Simulation summary

r²SCAN+rVV10 predicts that La2BiTe [I41/amd] has an elongation of the equilibrium crystal habit of 1, a particle flatness (Wulff model) of 1.007, an average surface energy γ_avg of the Wulff particle of 0.62 J/m² and a formation energy of a 5 nm nanoparticle of -1.397 eV per atom.
r2SCAN gives the (211) surface of ZrTiIr [Imma] a fluorine adsorption energy calculated with the r²SCAN functional of -3.151 eV.